At the RPBE on r2SCAN geometries level, aluminum impurity atoms dissolved in molybdenum phosphide (MoP) (P-6m2, no. 187) (chemical potentials bounded by the elemental phases or spontaneous vacancy formation, competing compounds not considered) (remark: the same calculation in r2SCAN missed its lab check) shows an equilibrium activation energy for diffusion by the P vacancy mechanism, relative to its most stable site (Mo-rich limit) of 3.37 eV and an equilibrium activation energy Q for diffusion via P vacancies in the P-rich limit, measured from its lowest-energy site of 5.23 eV.